Calculated properties

crystal; symmetry; case; functional; remark; largest on-site spin moment [Bohr magnetons]
MnGe4Se5; -; thin film exposing the (100) face, ~9 Å thick, outermost Ge replaced by Sn; r²SCAN; -; 4.370
K2NiBr5; #107; -; LDA; -; 0.648
Ba4HfO6; #167; La_Ba defect (6-fold site), 1 out of 16; HSE06; -; 0.064
RuInI6; C2; -; rev-vdW-DF2; -; 0.632
Sr2ZrMnO6; #225; -; mBJ; not the ground state; 2.548
Nb2VO6; #136; -; HSE03; not the ground state; 2.154
MgTiNb2O8; #5; neutral Va_Nb defect (4-fold site), cell size N_atoms = 24; r²SCAN; doubtful; 1.177
VRu2Si; #123; Ti_V defect, 1 out of 8; HISS; -; 1.464
CoAlF6; #148; (10-10)-oriented surface, 4.3 Å thick layer; PBEsol; -; 2.912
ordered YOBr0.5I0.5; #99; Te_Br defect, 1 out of 4; HSE06+D3(BJ); doubtful: differences from other cells or methods may come from unequal k-meshes, smearings or other settings; 0.637
Mg2MnI6; -; sheet; optPBE-vdW; -; 4.350
LaTiP2O8; C2; -; PBEsol; -; 0.693
NiWO4; #14; (010)-oriented surface, 4.7 Å thick layer; PBEsol; -; 1.504
Sr5CaO6; #12; P_O defect (site 2 of 2), 1 out of 24; HSE06; doubtful: two programs disagree under PBEsol; 0.584
KMnVF6; #149; (11-20)-oriented surface, 10.9 Å thick layer; WC; -; 4.600
Cr2Ag2SbS6; #12; -; HLE17; -; 3.265
Sc3IrO6; R-3; neutral Ir vacancy (site 2 of 2), 40-atom cell; PBEsol; -; 0.544
Pd3V2S8; -; P substituting for S (3-fold site) in a sheet, 3.12% P; HISS; -; 1.121
PtCoO2; R-3m; Re substituting for Co, 1 in 7; BEEF-vdW; -; 2.043
TbNbO4; C2/c; -; HSE06; -; 5.918
Cs2LiFeCl6; Fm-3m; (110) surface, 10.6 Å film; HSE06; not the ground state; 4.187
Ruddlesden-Popper Sr3Fe2O6; -; (101)-oriented surface, 3.7 Å thick layer; HSEsol; not the ground state; 3.879
LiNbO3-type ZnGeO3; R3c; Re substituting for Ge, 1 in 8; HSE06; doubtful: differences from other cells or methods may come from unequal k-meshes, smearings or other settings; 1.738
Al26TeP27; #216; -; optPBE-vdW; doubtful; 0.037